First-principles data

formula & space group & method & remark & energy of formation [eV per atom] \\
\hline
Bi$_2$Cl$_2$I$_3$Br & No. 1 & r²SCAN+D3(BJ) & - & -1.0 \\
ZnCd$_2$MgSe$_4$ & No. 111 & HSE06 & - & -0.9 \\
Nb$_3$C$_2$ & No. 164 & rev-vdW-DF2 & - & -0.6 \\
Zn$_2$CuZr$_3$ & No. 99 & vdW-DF2 & - & -0.2 \\
PbSnPt$_2$Mg$_4$Sr$_2$ & No. 38 & N12 & - & -0.4 \\
CsAu3S2 & P-3m1 & MS2 & doubtful: it includes the strain energy of another functional's geometry & -0.4 \\
HfSi2C3 & Pmm2 & PBEsol & - & -0.1 \\
CsRbMg$_{2}$Sb$_{2}$ & P4mm & PBEsol & - & -0.6 \\